Simulation summary

With r2SCAN, we obtain for the (110) surface of TiSb in P213 a surface energy of 1.06 J/m2.
Calculations on the BaNiAs2 (131) surface in No. 63 (no spin) with r2SCAN yield a surface energy of 0.61 J/m2.
With r2SCAN, we obtain for the CuHg2GaS4 (101) surface in No. 121 a surface energy of 0.33 J/m2.
With r²SCAN+U, we obtain for the CsFeSiO4 (100) surface in No. 33 (remark: may be polar) a surface energy of 0.95 J/m2.
With r2SCAN, we obtain for the (10-17) surface of MgHfO3 in R-3 a surface energy of 1.15 J/m2.
Calculations on the (001) surface of HfPt5Zn in P4/mmm with r2SCAN yield a surface energy of 1.52 J/m2.
Calculations on the Be2BPN4 (102) surface in No. 121 with r2SCAN yield a surface energy of 2.53 J/m2.
Calculations on the NaHf4GaPb2N2 (0001) surface in No. 194 with r2SCAN yield a surface energy of 0.39 J/m2.
Calculations on the (101) surface of Li2CaSiO4 in I-42m with r2SCAN yield a surface energy of 1.17 J/m2.
With r2SCAN, we obtain for the Sr3Zn2Sc2As2O5 (103) surface in No. 139 a surface energy of 0.89 J/m2.
With r²SCAN+rVV10, we obtain for the InSn2Bi (101) surface in No. 59 a surface energy of 0.54 J/m2.
Calculations on the ZnHPTeO6 (10-1) surface in No. 4 with r²SCAN+rVV10 yield a surface energy of 0.44 J/m2.
With r2SCAN, we obtain for the Y3Ni2RhAs3 (011) surface in No. 63 (no spin) a surface energy of 1.24 J/m2.
With r2SCAN, we obtain for the CaRuGe3 (110) surface in No. 223 a surface energy of 1.10 J/m2.
Calculations on the ordered Cu2Te2.5Se0.5 (010) surface in No. 59 with r2SCAN yield a surface energy of 0.25 J/m2.
With r2SCAN, we obtain for the PrRhTe (331) surface in No. 216 (remark: may be polar) a surface energy of 1.01 J/m2.